Computed values

RPBE ΔSCF on r²SCAN+rVV10 geometries predicts that a Si atom (in C8H20N2Si; bonded to 2 N, and to 2 Ir of the surface) of reacted SiH2(NHtBu)2 (split into C8H20N2Si (on Ir) and 2 × H (on Ir)) on Ir(111) (clean surface) (surface coverage 0.63 nm⁻²) (remark: its lab check passed, but had no case like this; other products may be lower) has a Si 2p3/2 BE (vs. EF, one-point calibration to experiment) of 99.94 eV.

r²SCAN ΔSCF on r²SCAN+rVV10 geometries predicts that a Si atom (in C3H9Si; bonded to 3 C, and to O of the surface) of reacted SiMe3Cl (split into C3H9Si (on O) and Cl (on W)) on W(110)-(2×1) with 0.5 ML of O in threefold hollow sites (surface coverage 0.88 nm⁻²) (remark: its lab check passed, but had no case like this; other products may be lower) has a Si 2p3/2 BE (vs. EF, one-point calibration to experiment) of 101.01 eV.

PBEsol ΔSCF on r²SCAN+rVV10 geometries predicts that a Si atom (in SiH3; bonded to 3 H, and to Si of the surface) of the adsorbed product of the step Si-H* + SiH3(NiPr2) → Si-SiH3* + HNiPr2 on Si(110) surface with each outermost Si atom capped by one H atom (surface coverage 0.80 nm⁻²) (remark: its lab check passed, but had no case like this; the product may have lower forms) has a Si 2p3/2 binding energy (referenced to the vacuum level of the adsorbate-free surface, calibrated to one measured line) of 104.74 eV and a Si 2p3/2 core-level shift with respect to the substrate line of 0.71 eV.

HSE06 ΔSCF on r²SCAN+rVV10 geometries predicts that a surface Si atom (bonded to O and 2 Ge, and to F of the adsorbate; 0.7 Å below the adsorbate-free surface's top heavy atom) beside reacted SF6 (split into F4S (with no bond to the surface) and 2 × F (on Si)) on Si0.5Ge0.5(100), with OH on each dimer's Si and H on its Ge, on alternate sides of the row (coverage 0.82 per nm²) (remark: its lab check passed, but had no case like this; one random arrangement of the alloy; other products may be lower) has a Si 2p3/2 binding energy (referenced to the vacuum level of the adsorbate-free surface, calibrated to one measured line) of 105.81 eV and a Si 2p3/2 core-level shift with respect to the substrate line of 2.07 eV.

r²SCAN ΔSCF on r²SCAN+rVV10 geometries predicts that a Si atom (bonded to O and 3 C) of intact adsorbed SiMe3(OMe) on ZrO2(-111) (monoclinic, clean surface) (surface coverage 0.75 nm⁻²) (remark: its lab check passed, but had no case like this; at best metastable, as a reacted form is lower) has a Si 2p3/2 binding energy (referenced to the vacuum level of the adsorbate-free surface, calibrated to one measured line) of 106.67 eV.

RPBE ΔSCF on r²SCAN+rVV10 geometries predicts that a Si atom (bonded to 3 H and N, and to 2 Ni of the surface) of intact adsorbed SiH3(NMe2) on clean (010)-oriented NiSi surface (Pnma convention, b shorter than a and c) (surface coverage 0.89 nm⁻²) (remark: its lab check passed, but had no case like this; the thin slab distorts; the surface is metastable, as it has a lower form) has a Si 2p3/2 BE (vs. EF, one-point calibration to experiment) of 101.02 eV and a Si 2p3/2 core-level shift with respect to the substrate line of 1.34 eV.

PBEsol ΔSCF on r²SCAN+rVV10 geometries predicts that a surface Si atom (bonded to 4 O, and to F of the adsorbate; 3.3 Å below the adsorbate-free surface's top heavy atom) beside adsorbed atomic F on amorphous SiO2 with a surface Si-CH3 density of 4.1 nm⁻² (surface coverage 0.69 nm⁻²) (remark: its lab check passed, but had no case like this; one small patch, and a learned potential made the glass; at best metastable, as a reacted form is lower) has a Si 2p3/2 binding energy (referenced to the vacuum level of the adsorbate-free surface, calibrated to one measured line) of 107.86 eV and a Si 2p3/2 core-level shift with respect to the substrate line of 0.03 eV.

RPBE ΔSCF on r²SCAN+rVV10 geometries predicts that a Si atom (in C8H23N2Si; bonded to 2 H and 2 N, and to 2 Ru of the surface) of reacted SiH2(NEt2)2 (turned into C8H23N2Si (with H from the slab, on Ru)) on Ru(0001) with 1 ML of H in fcc sites (surface coverage 0.63 nm⁻²) (remark: its lab check passed, but had no case like this; other products may be lower) has a Si 2p3/2 BE (vs. EF, one-point calibration to experiment) of 101.08 eV.